First-principles data

SrAg2GeS4 (Ama2) / derived from r2SCAN and from the RPA on the volume (on r2SCAN's orbitals) / shrinkage by the RPA 2.0 %
ZrMnSi(013) (Pnma) / DFT-r2SCAN / surface energy 2.14 J/m2
chalcopyrite AuInTe2 / r2SCAN+rVV10 / net moment 0.00 μB/atom
Sc6Ni2Rh (Immm) / PBEsol+DMFT at 600 K with a fixed double counting, paramagnetic / paramagnet's gap by DMFT 0.0 eV / mass enhancement by DMFT 1.04 / electronic heat capacity coefficient γ by DMFT, per formula unit 21.9 mJ/(mol K²) / largest instantaneous local moment along one axis by DMFT 1.19 μB / paramagnet's largest lasting local moment along one axis by DMFT 0.05 μB
Li4RuH5(112) (I4/m) / DFT-r2SCAN / surface energy 0.64 J/m2
CaMg2P2 (P-3m1) / AFQMC on the volume (against r2SCAN+rVV10) / correction by AFQMC to the volume 0.1 %
MgCdZn2Te4 (I-4), light: lamp, lifetime: 1, gap: HSE06, bands: semilocal / HSE06, with r2SCAN's spin-orbit correction / computed band gap in the cell 1.99 eV
Bi2Ge3Se6 (R-3m), (0001) surface / r2SCAN+rVV10 / ionization energy 5.44 eV
Zr3V3C (Fd-3m) / DFT-r2SCAN / bulk modulus 110 GPa
IrSn2 (Fm-3m), (111) surface / DFT-r2SCAN / work function 4.45 eV
FeRh3Al4 (P4/mmm) / DFT-r2SCAN / shear modulus 111 GPa / Young's modulus 279 GPa
calcium tetraboride (P4/mbm) / DFT-r2SCAN / net moment 0.00 μB/atom